{"formula": "Hg1 Mg1 Na1 Sb1 Te1", "sg": "P3m1", "xc": "r²SCAN+rVV10", "total magnetic moment per atom [μB/atom]": 0.00}
{"formula": "thallium gallium diselenide(010) surface", "sg": "Cc", "xc": "r²SCAN+rVV10", "surface energy γ [J/m2]": 0.53}
{"formula": "Co1 Cr2 Sc1", "sg": "R-3m", "case": "NM calculation", "xc": "r2SCAN", "formation enthalpy [eV atom⁻¹]": 0.29}
{"formula": "Cr3MnB8", "sg": "R-3m", "case": "no spin", "xc": "r2SCAN", "volume per atom [Å3/atom]": 7.7}